Computed values

[r2SCAN+rVV10 shifted to the HSE06 gap] W3MoTe2Se6 (space group P3m1): refractive index in the long-wavelength limit = 3.65, ε_inf = 13.3, optical constant n at 589 nm = 4.24, long-wavelength birefringence = 0.745, Δn(589 nm) = 1.049, direct-transition absorption onset at α = 1 × 10⁴ cm⁻¹ = 1.47 eV
[r2SCAN+rVV10] Na3EuI6 (space group C2): E_hull = 45 meV atom⁻¹, atomisation energy per atom = 2.87 eV atom⁻¹, calculated density = 4.30 g/cm^3, ΔEf with SOC = -1.417 eV atom⁻¹
[DFT-r2SCAN] La₂Pt₃Ga₆ (space group P-62m): E_form = -0.9 eV atom⁻¹
[DFT-r2SCAN] Pd2PtGa2 (space group Cmc21): real part of the dielectric constant at a wavelength of 633 nm = -3.3, dielectric loss factor ε″ at 633 nm wavelength = 17
[DFT-r2SCAN] RbNi₄As₃ (space group P4/mmm): average Bader charge of Rb = 0.76 e, average Bader charge of Ni = 0.12 e, average Bader charge of As = -0.41 e
[DFT-r2SCAN] Sc₆FeGa₂ (space group P-62m): incompressibility = 73 GPa
[DFT-HSE06] KTlS₃ (space group Cmc2₁): computed band gap Eg = 1.6 eV
[DFT-HSE06] ZnWN₂ (space group P6₃mc): computed band gap Eg = 0.4 eV
[DFT-r2SCAN] Y₃Cu₄Ge₂Si₂ (space group Immm): worst-axis resistivity scaling figure of merit ρ0 × λ = 47.0 ×10⁻¹⁶ Ω m²
[DFT-r2SCAN] Rb₂Sn₄O₇ (space group P-1): O 2p orbital occupancy per atom = 5.1, centroid of the occupied O 2p PDOS (E_VBM = 0) = -3.42 eV
[r2SCAN+rVV10] C₂₀H₂₆MnN₄O₁₂S₂ (space group P-1): shortest Mn–O distance = 2.15 Å
[DFT-r2SCAN] ScPSe (space group Pnma): electric field gradient (EFG) Vzz at scandium nuclei = -0.55 ×10²¹ V/m², asymmetry parameter of the electric field gradient at Sc = 0.76, Sc NQCC (absolute value) = 2.92 MHz, Sc NQR frequency ν_NQR (highest line) = 0.587 MHz, electric field gradient (EFG) Vzz at phosphorus nuclei = -10.2 ×10²¹ V/m², asymmetry parameter of the electric field gradient at P = 0.56